Computed values

## Zn₂SnO₄ (P₄₁₂₂) with 6.25% Zr substitution for Zn (1.5×10²¹ cm⁻³), neutral dopant in a periodic supercell, site coordinated by 6 O, undoped r2SCAN lattice parameters, site symmetry 2, without SOC
TASK on r2SCAN geometries results
remark: not checked against measurements; another form is close in energy, and other methods may prefer it
band centre of the lowest Zr d band within the conduction band, measured from the valence band maximum: 4.88 eV
bottom of the lowest Zr d level in the conduction band, above the valence band edge: 4.52 eV
maximum energy of the lowest Zr d-derived band within the conduction band above E_VBM: 4.99 eV
percent occupancy of the lowest Zr d resonant level in the conduction band: 1 %
share on Zr of the lowest Zr d level in the conduction band: 50 %